Simulation summary

[HSE06 hybrid DFT] Zr2HfSe3Te3, point defect Br_Te (site 3 of 3) in a sheet, 1 in 9 (remark: doubtful): average DOS within approximately ±0.4 eV of the Fermi level = 0.207 states/eV per atom
[rev-vdW-DF2] GeSb2Te4 in Cm: V/N = 31.7 Å^3/atom
[r2SCAN+SOC] LaGa2Al2 in I4/mmm: average DOS within approximately ±0.4 eV of the Fermi level = 0.419 states/eV per atom
[rSCAN] AlIn2As3 in Cm, point defect Hg_Al, 1 in 5 (remark: doubtful: it includes the strain energy of another functional's geometry): substitution energy = 2.06 eV
[r2SCAN meta-GGA] Bi4Pd3CaBa2 in P-4m2, neutral point defect V_Pd (5-fold site), 30-atom cell: mean outward NN displacement Δr around the defect = -0.021 Å, largest atomic shift in the host crystal = 0.090 Å
[SevenNet-l3i5 (machine-learned potential)] AlCo5MoNb in Amm2: V/N = 12.3 Å^3/atom
[PET-MAD-S 1.6 (machine-learned potential)] NaICl2 in P6_3/mmc: ΔEf = -1.19 eV per atom
[vdW-DF-C09] IrMg3O6 in R-3, point defect Os_Ir (site 2 of 2), 1 in 4 (remark: not the ground state; doubtful: the moment doesn't fit the electron count, so bands are partly filled on this k-mesh): net spin magnetisation per cell = 4.271 Bohr magnetons, largest local spin magnetic moment μ_spin = 1.110 Bohr magnetons
[DFT (PBEsol)] half-Heusler CuMgSb in F-43m, neutral point defect Sb_i, 24-atom cell, from the pure elements (remark: doubtful: a label or description may not fit the structure that was computed): defect formation enthalpy ΔHf = 3.96 eV
[MS1] Mg2V2O7 in C2/m (remark: doubtful): conduction-band effective mass = 2.10 m_0
[r2SCAN meta-GGA] Hf2Ti4In3 in C2/m: shortest interatomic distance d_min = 2.843 Å
[DFT (PBEsol)] In2Pd4Ca in I4/mcm, (100) face, 7.9 Å film: surface energy γ = 1.30 J m-2